crystal & system & theory & remark & result \\
\hline
one Ta atom on free-standing monolayer 1T-PtSe2 with two Se vacancies, one in each face and as close as they can be & at the transition state for passing through & r2SCAN+rVV10 & - & distance from the sheet's mid-plane 0.17 Å; Bader charge of Ta 1.72 e; Hirshfeld moment of Ta 0.03 μB; net spin moment 1 μB; shortest Ta-Pt distance 2.37 Å; shortest Ta-Se distance 2.50 Å \\
Pd single atom on suspended monolayer h-BN containing a four-atom vacancy cluster (N + 3 nearest neighbours) & at the transition state for crossing the sheet & r2SCAN+rVV10 & the top is a crossing of two electronic states & distance from the sheet's mid-plane 0.00 Å; Bader charge of Pd 0.84 e; Hirshfeld moment of Pd 0.00 μB; net spin moment 0 μB; shortest Pd-N distance 1.91 Å; deformation energy of the sheet 1.11 eV \\
isolated Au atom on a suspended pristine GaS monolayer & at the site with the largest binding energy & r2SCAN+rVV10 & - & distance from the sheet's mid-plane 0.00 Å; Bader charge of Au -1.17 e; Hirshfeld moment of Au 0.10 μB; net spin moment 1 μB; shortest Au-Ga distance 2.50 Å \\
one Ga atom on defect-free freestanding single-layer 1T-HfS2 & at the transition state for crossing the sheet & r2SCAN+rVV10 & - & distance from the sheet's mid-plane 0.78 Å; Bader charge of Ga 0.63 e; Hirshfeld moment of Ga 0.01 μB; net spin moment 1 μB; shortest Ga-S distance 2.18 Å; shortest Ga-Hf distance 2.52 Å \\
one Cr adatom on unsupported graphene with one missing C atom, under 2% biaxial tension & where the adatom comes to rest & r2SCAN+rVV10 & this method missed its lab check & distance from the sheet's mid-plane 1.09 Å \\
one Rh adatom on unsupported monolayer 1H-MoS2 with both S sites of one vertical column occupied by O & at the transition state for crossing the sheet & r2SCAN+rVV10 & - & distance from the sheet's mid-plane 0.44 Å; Bader charge of Rh 0.16 e; Hirshfeld moment of Rh 0.12 μB; net spin moment 1 μB; shortest Rh-S distance 2.24 Å; shortest Rh-Mo distance 2.33 Å \\
one Ir atom on free-standing graphene with a six-atom hole (one ring) whose 6 rim atoms are replaced by O & at its deepest site & r2SCAN+rVV10 & a lower state that displaces an atom of the sheet isn't counted & distance from the sheet's mid-plane 0.03 Å; Bader charge of Ir 0.64 e; Hirshfeld moment of Ir 0.13 μB; net spin moment 1 μB; shortest Ir-C distance 1.88 Å; shortest Ir-O distance 1.93 Å \\
single Ti atom on suspended 1H-MoS2 monolayer with a nearest opposite-face pair of S vacancies at 4% biaxial tension & where the adatom comes to rest & r2SCAN+rVV10 & this method missed its lab check & distance from the sheet's mid-plane 1.65 Å \\
single Li adatom on suspended graphene with a tetravacancy made by removing one C atom and its three neighbours, each of its 6 edge atoms terminated by one H & at the transition state for crossing the sheet & r2SCAN+rVV10 & - & distance from the sheet's mid-plane 0.00 Å; Bader charge of Li 0.91 e; Hirshfeld moment of Li 0.01 μB; net spin moment 1 μB; shortest Li-H distance 1.83 Å; shortest Li-C distance 2.19 Å \\
lone W adatom on a suspended 1H-MoS2 sheet, one layer thick, with a 21.8° tilt boundary of pentagons and heptagons with Mo-Mo bonds & where the adatom comes to rest & r2SCAN+rVV10 & this method missed its lab check & distance from the sheet's mid-plane 1.50 Å \\
one Ni atom on free-standing graphene with a 21.8° tilt boundary of pentagons and heptagons & at the transition state for passing through & r2SCAN+rVV10 & - & distance from the sheet's mid-plane 0.13 Å; Bader charge of Ni 0.59 e; Hirshfeld moment of Ni 0.00 μB; net spin moment 0 μB; shortest Ni-C distance 1.65 Å; deformation energy of the sheet 5.77 eV \\
one Y atom on free-standing pristine graphene & at the transition state for passing through & r2SCAN+rVV10 & - & distance from the sheet's mid-plane 0.14 Å; Bader charge of Y 1.91 e; Hirshfeld moment of Y 0.01 μB; net spin moment 1 μB; shortest Y-C distance 2.14 Å; deformation energy of the sheet 14.86 eV \\
one Na atom on free-standing monolayer 1H-MoSe2 with one Mo vacancy & at the transition state for passing through & r2SCAN+rVV10 & - & distance from the sheet's mid-plane 1.87 Å; Bader charge of Na 0.82 e; Hirshfeld moment of Na 0.00 μB; net spin moment 1 μB; shortest Na-Se distance 2.51 Å; deformation energy of the sheet 1.38 eV \\
single Sn atom on freestanding pristine monolayer 1H-TaS2 & at the transition state for crossing the sheet & rev-vdW-DF2 & - & distance from the sheet's mid-plane 1.17 Å; Bader charge of Sn 0.86 e; Hirshfeld moment of Sn 0.00 μB; net spin moment 0 μB; shortest Sn-S distance 2.35 Å; shortest Sn-Ta distance 2.69 Å \\
Mg adatom on substrate-free graphene with a V2 (divacancy) defect & at the transition state for crossing the sheet & r2SCAN+rVV10 & - & distance from the sheet's mid-plane 1.36 Å; Bader charge of Mg 1.47 e; Hirshfeld moment of Mg 0.00 μB; net spin moment 0 μB; shortest Mg-C distance 2.19 Å; deformation energy of the sheet 0.90 eV \\
one Rh atom on defect-free freestanding single-layer 1T-HfS2 & at the transition state for crossing the sheet & r2SCAN+rVV10 & - & distance from the sheet's mid-plane 0.69 Å; Bader charge of Rh -0.08 e; Hirshfeld moment of Rh 0.69 μB; net spin moment 1 μB; shortest Rh-S distance 2.34 Å; shortest Rh-Hf distance 2.47 Å \\
one Cu atom on free-standing pristine monolayer WSe2 in the 1H phase, under 2% biaxial tension & at the transition state for crossing the sheet & r2SCAN+rVV10 & - & distance from the sheet's mid-plane 0.00 Å; Bader charge of Cu 0.09 e; Hirshfeld moment of Cu 0.12 μB; net spin moment 1 μB; shortest Cu-W distance 2.31 Å; shortest Cu-Se distance 2.51 Å \\
single Sn atom on freestanding pristine monolayer 1H-WS2 & at the transition state for crossing the sheet & r2SCAN+rVV10 & - & distance from the sheet's mid-plane 1.12 Å; Bader charge of Sn 0.92 e; Hirshfeld moment of Sn 0.00 μB; net spin moment 0 μB; shortest Sn-S distance 2.27 Å; shortest Sn-W distance 2.48 Å \\
one Sr atom on free-standing pristine monolayer 1T-HfSe2 & where it lands & r2SCAN+rVV10 & this method missed its lab check & distance from the sheet's mid-plane 3.34 Å \\
one Al atom on free-standing pristine monolayer MoS2 in the 1H phase, under 4% biaxial tension & where the adatom comes to rest & r2SCAN+rVV10 & this method missed its lab check & distance from the sheet's mid-plane 3.22 Å \\
W on free-standing 1L h-BN with a V_B whose 3 under-coordinated rim atoms are replaced by O & where the adatom comes to rest & r2SCAN+rVV10 & this method missed its lab check & distance from the sheet's mid-plane 2.54 Å \\
single Sr adatom on suspended graphene with a six-atom vacancy formed by removing one hexagonal ring & where the adatom comes to rest & r2SCAN+rVV10 & this method missed its lab check & distance from the sheet's mid-plane 0.00 Å \\
Ru single atom on suspended monolayer h-BN containing a four-atom vacancy cluster (B + 3 nearest neighbours) & where the adatom comes to rest & r2SCAN+rVV10 & this method missed its lab check & distance from the sheet's mid-plane 0.00 Å \\
one Mo atom on free-standing monolayer 1H-MoSe2 with one Mo vacancy & where it lands & r2SCAN+rVV10 & this method missed its lab check & distance from the sheet's mid-plane 2.42 Å \\